{"compound": "monoclinic Cu₃AgCd₂Si₂S₄Te₄", "space_group": "C2", "method": "DFT-PBEsol", "remark": "doubtful: the gap is so narrow that the bands may be inverted", "m_h* (harmonic average over directions) [mₑ]": 0.445}